{"formula": "Mg3NiSc4", "sg": "Im-3m", "xc": "BEEF-vdW", "remark": "doubtful: the cell and its end members may not have kept one structure", "mixing energy relative to MgSc and NiSc in the Pm-3m structure [meV/atom]": 93.30}